Calculated properties

According to DFT (PBEsol), CaMg2N2 (space group P-3m1) (-1.6% biaxial strain in the (0001) plane) has a Hill-averaged shear modulus GH of 80.26 GPa, an isotropic Young's modulus in the Voigt–Reuss–Hill (VRH) scheme of 196.1 GPa, a single-crystal elastic constant C11 of 241.7 GPa, a single-crystal elastic constant C12 of 81.90 GPa and a single-crystal elastic constant C13 of 62.40 GPa.
Experiment gives unstrained Ni3Si (Pm-3m) a band gap of 0 eV (metallic, no gap). At the DFT (PBE) level, L12 trinickel silicide (-0.8% uniaxial strain along [110]) shows a calculated band gap Eg of 0.00 eV.